Computed values

When the tetragonal RuWV(100) surface in P4/nmm, #129 (7.6 Å slab) is calculated with r²SCAN, the surface energy is 3.29 J/m2.
When the triclinic HgSnS2(110) surface in P-1, #2 (9.2 Å slab) is calculated with HSE (remark: doubtful: it includes the strain energy of another functional's geometry), the surface energy is 0.08 J/m2.
When the (100) surface of TiTa2NbC4 in I-4m2 (11.0 Å film) is calculated with HSE (remark: doubtful: it includes the strain energy of another functional's geometry), the surface energy is 1.77 J/m2.
We ran r2SCAN+D3(BJ)-ATM on the orthorhombic LaAsS(010) surface in Pnma, #62 (5.9 Å slab) and found that its surface energy is 1.46 J/m2.